First-principles data

PBEsol on r2SCAN+rVV10 geometries run on a vacancy of N at the 180° domain wall on (10-10) in wurtzite AlN, the zigzag inversion boundary IDB*, at +2% biaxial strain across the polar axis, charge +1, one defect per 93 Å² of wall, wall moving held flat (remark: not checked against measurements; uncorrected for its images' field, which can attract the wall) finished: barrier for the wall to step through the defect (easier direction) = 1.973 eV, barrier for the wall to step through the defect (harder direction) = 2.156 eV, highest overall climb for the wall to pass the defect (easier direction) = 2.458 eV, highest overall climb for the wall to pass the defect (harder direction) = 2.475 eV
ωB97M(2)//PBE0-D3(BJ) run on gas-phase reaction MoF5(NEt2) → MoF5 + NEt2 (remark: not checked against measurements) finished: bond dissociation enthalpy at 298 K = 220.4 kJ/mol
RPBE//rev-vdW-DF2 run on CHC* → CH* + C* on Al-terminated γ-TiAl(110) finished: activation barrier from the adsorbed reactant = 0.95 eV
harmonic transition-state theory on RPBE//rev-vdW-DF2 run on reaction vtms* → Si(CH3)2(CHCH2)* + CH3* on Cu(111), vtms: vinyltrimethylsilane, SiC5H12 (remark: the reactant is unbound in this method, so this means little) finished: log10 of the forward rate constant in s⁻¹ (200 °C) = -7.4, log10 of the forward rate constant in s⁻¹ (300 °C) = -4.0, log10 of the forward rate constant in s⁻¹ (400 °C) = -1.7
rev-vdW-DF2 run on 4-atom Ni nanocluster on the CH3-capped Si(111) surface, one CH3 per top Si atom, lowest form found, unreacted with the surface (remark: the same calculation in r2SCAN+rVV10 missed its lab check; an atom lies within the surface; may include a change of the surface itself; includes the cost of raising sunken adatoms to the surface; the flat form isn't level) finished: binding energy per atom against isolated adatoms (positive if bound) = -0.06 eV, energy to detach one atom as an isolated adatom = -0.75 eV
DFT-r2SCAN run on hydrogen interstitial (H_i) in amorphous In-Ga oxide with In:Ga = 1:1, charge 0, as a hydroxyl whose O is bonded to Ga at 2.15 Å, Ga at 2.17 Å, In at 2.31 Å, with the next O 2.16 Å from H (remark: a learned potential made the glass) finished: O-H bond length = 0.968 Å, Bader charge of H = 0.55 e
DFT-r2SCAN run on RuAl (space group Pm-3m), Ga on Ru's site at the top of the slip by [001] on (110) (remark: this method probably overstates the magnetism) finished: magnetic moment of Ga (on the site nearest the fault plane) = 0.00 μB, magnetic moment of Ga (far from the fault) = 0.00 μB
rev-vdW-DF2 run on adsorbed MoOBr3 on silicon-terminated MoSi2(10-11) (hexagonal polymorph) (remark: this method missed its lab check; the surface itself rearranges; some starts fell apart, so it may be short-lived) finished: adsorption energy (negative if bound) = -3.44 eV, formation energy (against Mo(s), HBr(g), H2O(g) and H2(g)) = -4.12 eV
transition-state theory on r2SCAN+rVV10 run on pristine W(110), WOCl4 adsorbed, 1.13 nm² cell (remark: the adsorbed molecule has a nearly broken bond) finished: Arrhenius activation energy of molecular desorption (250 °C) = 5.18 eV, log10 of the prefactor of molecular desorption in s⁻¹ (250 °C) = 18.2, log10 of the rate constant of molecular desorption in s⁻¹ (150 °C) = -43.6, log10 of the rate constant of molecular desorption in s⁻¹ (250 °C) = -31.8, log10 of the rate constant of molecular desorption in s⁻¹ (350 °C) = -23.8, log10 of the rate constant of molecular desorption in s⁻¹ (450 °C) = -18.0
rev-vdW-DF2 run on RhCl(CO)2* → RhCl(CO)* + CO* on Rh(111) precovered with 6.0 O atoms/nm², 1.01 nm² cell (remark: the barrier may be too high, as the path starts above the reactants' lowest state) finished: Rh-C distance in the transition state (breaking bond) = 2.38 Å, magnitude of the transition state's imaginary frequency (rigid slab) = 150 cm-1, net Bader charge on the adsorbate in the transition state = -0.38 e, zero-point correction to the forward barrier = -0.06 eV
r2SCAN ΔSCF run on Ga2O3 (amorphous), Ga atom (neighbours O at 1.90, 1.92, 1.95 and 1.98 Å; H at 1.57 Å; nearest metal Ga at 2.83 Å; 1.57 Å from the defect) at interstitial H (charge -1; as H on metal; nearest metals Ga at 1.6 Å, Ga at 2.3 Å, Ga at 2.6 Å, Ga at 2.7 Å and Ga at 3.1 Å) (remark: not checked against measurements; a learned potential made the glass; usually not the lowest form at this charge; includes a lasting rearrangement of the glass; without the cell's charged background, about 0.2 eV higher per unit of positive charge) finished: core-level Ga 2p binding-energy shift (relative to its element's mean in the defect-free film) = -0.45 eV
rev-vdW-DF2 run on diamond (111) slab with every top-layer C capped by a single H, band of the bend of CH bonded to three C (2 modes per cell) at the reacting site before the step C-H* + HfCl4 → C-HfCl3* + HCl, 0.9 nm² cell (remark: not checked against measurements) finished: infrared intensity (per cell, field normal to the surface) = 0.0 km/mol
PBEsol + transition-state theory with r2SCAN vibrations run on Os2Al3 (space group I4/mmm, no. 139), Al monovacancy (remark: the same calculation in r2SCAN missed its lab check on diffusion in compounds; uses lower magnetic states in which it wasn't relaxed) finished: log10 of the defect's own diffusion coefficient in cm²/s at 300 °C (in the basal plane) = -10.4
DFT-HSE06 run on an interstitial O2 molecule in amorphous In-Ga-Zn oxide (In:Ga:Zn = 1:4:1), at a site beside a void where it rests at charge 0 as a triplet O2 molecule, with O bonded to no metal, and O bonded to no metal (remark: a learned potential made the glass; not checked against measurements, and a related check on crystals missed; one site in one model) finished: transition level below conduction band (0/-2) = 0.72 eV, transition level below conduction band (0/-1) = 0.71 eV, transition level below conduction band (-1/-2) = 0.72 eV
RPBE on r2SCAN+rVV10 geometries run on shorted thin-film capacitor of wurtzite-structured GaN(0001) with Ta-terminated TaC(111) as top and bottom electrodes, 8 cation planes thick, rock-salt TaC strained to fit the film, single domain (remark: the same calculation in HSE06 missed its lab check; an interface reacted; a band edge is near the Fermi level in r2SCAN+rVV10, so carriers may spill into the film; in GaN, electron barriers came out too high and hole barriers too low) finished: electron barrier (interface that the polarization points away from) = 0.36 eV, electron barrier (interface that the polarization points toward) = 0.02 eV, hole barrier (interface that the polarization points away from) = 1.66 eV, hole barrier (interface that the polarization points toward) = 2.00 eV
DD-PBE0 run on a-In-Sn-O with an In:Sn atomic ratio of 9:1 (remark: a learned potential made the glass; not checked against measurements; larger cells give narrower gaps) finished: calculated gap with tail states = 2.55 eV